Computed values

Calculations on Ba4AgGa5Se12 [P-4] with r²SCAN+rVV10 yield a theoretical least direct gap of 2.22 eV.